gas-phase reaction GeMe3(SiH3) → GeMe3 + SiH3 | PBE0-D3(BJ) | Ge-Si distance to the leaving ligand in the reactant 2.381 Å | total Wiberg-Mayer bond order to the leaving ligand 0.95 | relaxed force constant of the bond that breaks 156 N/m | Bader charge on the leaving ligand in the reactant 0.01 e | electronic dissociation energy to unrelaxed fragments 312 kJ/mol
gas-phase reaction Ge(SiH3)4 → Ge(SiH3)3 + SiH3 | PBE0-D3(BJ) | Ge-Si distance to the leaving ligand in the reactant 2.371 Å | total Wiberg-Mayer bond order to the leaving ligand 0.98 | relaxed force constant of the bond that breaks 154 N/m | Bader charge on the leaving ligand in the reactant 0.16 e | electronic dissociation energy to unrelaxed fragments 298 kJ/mol
gas-phase reaction Ge(SiCl3)Cl3 → GeCl3 + SiCl3 | PBE0-D3(BJ) | Ge-Si distance to the leaving ligand in the reactant 2.379 Å | total Wiberg-Mayer bond order to the leaving ligand 0.77 | relaxed force constant of the bond that breaks 165 N/m | Bader charge on the leaving ligand in the reactant 0.22 e | electronic dissociation energy to unrelaxed fragments 280 kJ/mol